Computed values

Compound & Space group & Case & Functional & Remark & Result & lab value \\
\hline
NpAs2 & P4/nmm & (100) surface, 5.9 Å film & PBEsol+SOC & - & surface energy 1.47 J/m2 & - \\
TaTiCo4Al10 & C2/m & - & r²SCAN & doubtful: the cell and its end members may not have kept one structure & energy of mixing from TiCo2Al5 and TaCo2Al5 in the P2/m structure -0.292 meV/atom & - \\
L12 Co₃Ti & - & substitutional Nb impurity at the Ti site, 1 in every 8 substituted & r²SCAN & doubtful & substitution energy 0.75 eV & - \\
Mg2HfGa5 & I4/mmm & - & GGA-PBEsol & - & bulk modulus 78 GPa & - \\
SnCu₃ & - & film with its surfaces parallel to the (111) planes, ≈9 Å thick, Sn → In substitution at the outermost Sn sites & GGA-PBEsol & - & calculated band gap 0.00 eV & - \\
AlAuLu & P31m & neutral interstitial Al, 27 atoms per supercell, pure elements as reference & vdW-DF & doubtful: it includes the strain energy of another functional's geometry & formation energy 3.57 eV & - \\
TaRh & P4/nmm & - & GGA-PBEsol & doubtful & mean Fermi velocity 3.917 10⁵ m/s & - \\
ZrCoPt2 & P4/mmm & neutral Co vacancy, 32-atom cell, from the pure elements & MACE-MPA-0 (machine-learned potential) & - & formation energy 0.82 eV & - \\
(0001) Ni₃Mn surface & R3̄m & 10.1 Å thick & HSE & - & calculated band gap 0.00 eV & bulk Ni3Mn (ordered fcc, Pm-3m): band gap 0 eV (metallic, no gap) \\
(010) SnBa₅S₆ surface & C2/m & 6.6 Å thick & r²SCAN & - & electron affinity 1.77 eV & - \\
LaK₂RbBr₆ & R3 & - & r²SCAN & - & lattice constant a 8.216 Å; lattice constant c 21.41 Å & - \\
(112̄0) Cd₄NaAs₃ surface & R3̄m & 4.4 Å thick & PET-OMAD-S (machine-learned potential) & - & surface energy 0.49 J/m2 & - \\
Al₄OsFe & Pmc2₁ & - & r²SCAN+rVV10 & doubtful: it includes the strain energy of another functional's geometry & formation energy -0.34 eV/atom & - \\
HfSeHBr & R3m & - & rVV10 & - & formation energy -1.17 eV/atom & - \\
Pb₂CsF₅ & I4/mmm & neutral O interstitial, 32 atoms per supercell, pure elements as reference & BLYP & doubtful: it includes the strain energy of another functional's geometry & formation energy 2.27 eV & - \\
V₃NbB₄ & Cm & - & AM05 & doubtful: it includes the strain energy of another functional's geometry & formation energy -0.86 eV/atom & - \\
Sr4Ga2SiGeN2 & Pm & - & r²SCAN & - & formation energy -0.78 eV/atom & - \\
(101̄0) AlIrF₆ surface & R3̄ & 7.1 Å thick & r²SCAN & - & ionization energy 7.22 eV & - \\
La5AgS8 & I-4 & neutral S vacancy (site 2 of 2), 28-atom cell & RS-DDH & - & calculated widest gap near the Fermi level 1.812 eV; calculated gap between filled and empty levels 1.812 eV & - \\
antiperovskite InTi₃N & - & - & HSE & - & calculated gap between filled and empty levels 0.000 eV & - \\
(110) γ-CuBe surface & - & 3.8 Å thick & r²SCAN+D4 & - & calculated band gap 0.00 eV & - \\
Zr₈NO₃ & C2/m & neutral O vacancy (site 1 of 2), 36 atoms per supercell, pure elements as reference & HSE & doubtful: it includes the strain energy of another functional's geometry & formation energy 5.36 eV & - \\
Ag3PtAlGa & Pm & - & SevenNet-l3i5 (machine-learned potential) & - & volume 16.8 Å³/atom & - \\
rock-salt KBr & Fm-3m & (001) surface, 9.8 Å film & GW (G0W0@r²SCAN) & doubtful & share of 589 nm light that the free film absorbs 0.000 %; share of 193 nm light that the free film absorbs 0.000 % & - \\
1T-SiTe₂ & P3̄m1 & substitutional Ag impurity at the Si site, 1 in every 9 substituted & vdW-DF-C09 & doubtful: it includes the strain energy of another functional's geometry & substitution energy 0.48 eV & - \\
ZnEr & - & film with its surfaces parallel to the (110) planes, ≈7 Å thick, Er → Lu substitution at the outermost Er sites & r²SCAN & doubtful & net magnetic moment 0.55 μB/atom & - \\
WRh3 & Pm-3m & (111) surface, 11.0 Å film & r²SCAN & - & mean distance to the nearest neighbour 2.604 Å; distance between the film's outermost nuclei 8.784 Å; shortest distance between two atoms 2.552 Å & - \\
Rh₃CoAs₄P₄ & P1 & - & r²SCAN0 & - & median energy of the optical transitions 4.507 eV & - \\
Al₂IrO₆ & P4₂/mnm & neutral antisite Al on the Ir sublattice, 36-atom simulation cell & r²SCAN & - & density of states within about 0.4 eV of the Fermi level 0.367 states/eV per atom & - \\
HfZrS2Te2 & Cm & - & r²SCAN-L & doubtful: it includes the strain energy of another functional's geometry & formation energy -1.38 eV/atom & - \\
(101̄0) Rh₂V₃Ta₃ surface & R32 & 6.0 Å thick & r²SCAN & - & density of states within about 0.2 eV of the Fermi level 1.175 states/eV per atom & - \\
CsLiCdO2 & C2/m & neutral Cd vacancy, 30-atom cell, from the pure elements & SevenNet-0 (machine-learned potential) & - & formation energy 2.65 eV & - \\